{"compound": "alpha-gallium nitride", "system": "Fe_Ga–B_Ga pair, charge -1, spin 2, about C1 symmetry, nucleus: Ga with 4 N at 1.91 to 1.97 Å, 3.19 Å from the atom with the most spin", "method": "HSE", "remark": "the isotropic part lacks core polarization", "smallest-magnitude principal value of the ⁶⁹Ga hyperfine tensor [MHz]": 7.30, "⁶⁹Ga principal hyperfine coupling constant (second largest in magnitude) [MHz]": 8.23, "largest-magnitude principal value of the ⁶⁹Ga hyperfine tensor [MHz]": 9.53}
{"compound": "β-Ga2O3", "space_group": "C2/m", "system": "K on Ga's site, charge -1, spin 1/2, on the Ga site with 6 O at a mean 2.00 Å, about C1 symmetry, nucleus: Ga with 6 O at 1.93 to 2.08 Å, 3.26 Å from the atom with the most spin", "method": "HSE", "remark": "this charge is never the stable one; the isotropic part lacks core polarization", "smallest-magnitude principal value of the ⁶⁹Ga hyperfine tensor [MHz]": -11.3, "⁶⁹Ga principal hyperfine coupling constant (second largest in magnitude) [MHz]": -12.4, "largest-magnitude principal value of the ⁶⁹Ga hyperfine tensor [MHz]": -12.5}